First-principles data

Formula, Space group, Method, Remark, Enthalpy of mixing ΔH_mix from the P42/mnm end members MgH2 and CaH2 [meV atom⁻¹]
CaH4Mg, I4_1md, PET-OMat-S (machine-learned potential), doubtful: the cell and its end members may not have kept one structure, 16.07